DFT results

PBEsol on HSE06 geometries run on alpha-quartz SiO₂, Ge_{Si}–Oᵢ center, charge -1, spin 1/2, about C1 symmetry, nucleus: O with 1 Si at 1.60 Å and 1 Ge at 1.76 Å, 2.65 Å from the atom with the most spin finished: isotropic hyperfine interaction with the oxygen-17 nucleus = 4.06 MHz, electron–nuclear dipolar coupling constant T for ¹⁷O (A∥ = A_iso + 2T) = 0.20 MHz, ¹⁷O NQCC = -6.30 MHz, spin-up minus spin-down electron count in the atom's Voronoi cell = -0.003 electrons
r2SCAN on HSE06 geometries run on polar orthorhombic HfO₂ (Pca2₁, No. 29), N_{O}–V_{O} center, charge 0, spin 1/2, on the O site with 3 Hf at a mean 2.10 Å and the O site with 4 Hf at a mean 2.18 Å, about C1 symmetry, nucleus: O with 3 Hf at 2.06 to 2.15 Å, 2.1 Å from the atom with the most spin (remark: the electron may be partly the host's own; in a test radical the isotropic part was over 25% off the all-electron value) finished: isotropic hyperfine interaction with the oxygen-17 nucleus = -13.1 MHz, electron–nuclear dipolar coupling constant T for ¹⁷O (A∥ = A_iso + 2T) = -3.53 MHz